Task: estimate the r²SCAN+D3(BJ) result for a 2D slab of trigonal GeSSe [No. 156] (1 layer) (remark: doubtful).
Answer: electron affinity χ 5.9 eV

Task: estimate the DFT-LDA result for the (010) monoclinic ordered In0.4Ga0.2Al0.4As surface [No. 8] (8.3 Å film).
Answer: electron affinity χ 4.1 eV